{"compound": "Ru(10-15) with adsorbed Al(CH3)", "method": "rev-vdW-DF2", "shortest Al–Ru bond length between adsorbate and surface [Å]": 2.63, "intra-adsorbate Al–C bond length [Å]": 1.98, "intra-adsorbate C–H bond length [Å]": 1.10}
{"compound": "AlH(CH3)2 on the Al-terminated (100) surface of RuAl precovered with 22.3 Ru/nm²", "system": "supercell area of 1.07 nm²", "method": "rev-vdW-DF2", "remark": "a bond is so stretched that an adsorbate may be little more than its pieces; the program warned about an electronic state; an adsorbed state may be short-lived; it may split as it lands; the layer is metastable", "shortest Al–Ru bond length between adsorbate and surface [Å]": 2.46, "shortest C–Ru bond length between adsorbate and surface [Å]": 2.21, "shortest H–Ru bond length between adsorbate and surface [Å]": 1.66, "intra-adsorbate Al–C bond length [Å]": 2.25}